Simulation summary

At the HSE06 on r2SCAN+rVV10 geometries level, the tetragonal polymorph of Hf₀.₅Zr₀.₅O₂ (P42/nmc) (Hf₁₆Zr₁₆O₆₄ SQS supercell, one configuration, matched to the polar phase's (111) plane at -1% biaxial strain, own lowest-energy orientation) (remark: not checked against measurements) shows a computed band gap of 5.92 eV.
At the DFT-r2SCAN level, layered hexagonal (held flat) GaN with Mg on 16.7% of the cation sites and Zr on 16.7% of the cation sites (stress-free, one quasi-random Ga32Mg8Zr8N48 cell) (remark: the same calculation in HSE06 missed its lab check) shows a computed band gap (counting any defect levels) of 1.70 eV.
According to r2SCAN+rVV10, rutile TiO₂ ((110) film strained 25% of the way to the lattice of WO2, space group Imma) (remark: not checked against measurements) has a computed band gap of 2.27 eV.
At the DD-PBE0 on r2SCAN+rVV10 geometries level, anatase TiO₂ co-doped with 1 Zn substituting for Ti and 2 interstitial H per 8 formula units (most stable configuration found, fully relaxed cell, P1 symmetry) (remark: not checked against measurements) shows a computed band gap of 3.49 eV.
According to DFT-PBEsol, t-ZrO₂ (space group P42/nmc) co-doped with 6.25% La and 6.25% Gd on cation sites plus 3.12% compensating V_O per O site (relaxed lattice parameters and positions (zero stress), one Zr₂₈La₂Gd₂O₆₂ SQS, no configurational averaging) (remark: not checked against measurements; 4f levels left out) has a computed band gap (counting any defect levels) of 3.87 eV.
According to HSE06 on r2SCAN+rVV10 geometries, Er-doped rocksalt GaN with 4.17% of the cation sites substituted (relaxed lattice parameters and positions (zero stress), one Ga₄₆Er₂N₄₈ SQS, no configurational averaging) (remark: this method missed its lab check; 4f levels left out) has a computed band gap (counting any defect levels) of 1.79 eV.
According to HSE06 on r2SCAN+rVV10 geometries, monoclinic P21/c ZrO₂ with 9.38% cation-site Ni doping and 4.69% of O sites vacant for charge compensation (relaxed lattice parameters and positions (zero stress), one Zr₂₉Ni₃O₆₁ SQS, no configurational averaging) (remark: not checked against measurements) has a computed band gap (counting any defect levels) of 4.21 eV.
According to HSE06 on r2SCAN+rVV10 geometries, wurtzite AlN co-doped with Mg (25% of cation sites) and Zr (25% of cation sites) (no applied stress, one quasirandom Al₂₄Mg₁₂Zr₁₂N₄₈ supercell, lowest-energy route found for polarity inversion of 48 f.u., path unconstrained) has a computed band gap (at the transition state) of 2.00 eV.
According to HSE06 on r2SCAN+rVV10 geometries, monoclinic P21/c ZrO₂ with 6.25% cation-site La doping and 1.56% of O sites vacant for charge compensation (Zr₃₀La₂O₆₃ SQS supercell, one configuration, matched to the polar phase's (111) plane at +3% biaxial strain, own lowest-energy orientation) (remark: not checked against measurements) has a computed band gap (counting any defect levels) of 5.05 eV.
According to r2SCAN+rVV10, Y-substituted polar orthorhombic Hf₀.₅Zr₀.₅O₂ with Y on 6.25% of cation sites and 1.56% of the O sites vacant to compensate it ((111) film, in-plane biaxial strain +2%, a single quasi-random Hf₁₅Zr₁₅Y₂O₆₃ configuration) (remark: not checked against measurements) has a computed band gap (counting any defect levels) of 3.84 eV.
According to DFT-HSE06, polar orthorhombic (Pca21) Hf0.5Zr0.5O2 with La on 6.25% of the cation sites and Ta on 6.25% of the cation sites (stress-free, one quasi-random Hf14Zr14La2Ta2O64 cell) (remark: not checked against measurements) has a computed band gap (counting any defect levels) of 5.31 eV.
At the r2SCAN+rVV10 level, Sr-doped layered hexagonal ZnO (8.33% of cation sites, layers held flat) (relaxed lattice parameters and positions (zero stress), one Zn₄₄Sr₄O₄₈ SQS, no configurational averaging) (remark: the same calculation in HSE06 missed its lab check) shows a computed band gap (counting any defect levels) of 1.54 eV.